Computed values

- Pd14AlSn [P4/mmm]: r2SCAN meta-GGA unscreened plasma energy of the conduction electrons 4.74 eV, smallest eigenvalue of the unscreened plasma frequency tensor 4.39 eV, −ε1/ε2 at 633 nm 0.64, solar absorptivity of the opaque material 31 %, T_vis of a 10 nm film 25 %, width of the hyperbolic frequency range 0.00 eV
- LaPtAlSi2 [I4mm]: r2SCAN meta-GGA interband contribution to ε2 at 0.5 eV 52, interband contribution to ε2 at 0.75 eV 23, interband contribution to ε2 at 1 eV 17, interband contribution to ε2 at 1.25 eV 21, interband contribution to ε2 at 1.5 eV 26, interband contribution to ε2 at 2 eV 23
- Pd4CuGaP [P4/mmm]: r2SCAN meta-GGA Ga quadrupolar coupling constant CQ (absolute value) 9.86 MHz, highest NQR transition frequency for Ga 4.93 MHz, EFG Vzz (P) 1.48 ×10²¹ V/m², (Vxx − Vyy)/Vzz at the P site 0.00
- Ti5MnSb2 [I4/mcm]: r2SCAN meta-GGA heat of formation -0.45 eV/atom
- Ni8Ge2As [Immm]: r2SCAN meta-GGA interband contribution to ε2 at 3 eV 9.5, interband contribution to ε2 at 5 eV 7.8
- Nb4MoFe [P4/mmm]: r2SCAN meta-GGA bulk modulus K 189 GPa
- MgCdS2 [P3m1]: r2SCAN meta-GGA modulus of elasticity in shear 18.6 GPa, elastic modulus 50.5 GPa, Poisson ratio (ν) 0.36, mass per unit volume 3.47 g/cc, bulk modulus 59.8 GPa, universal elastic anisotropy (AU) 0.13
- InAs3 [R-3m]: HSE06 hybrid DFT calculated band gap 0.00 eV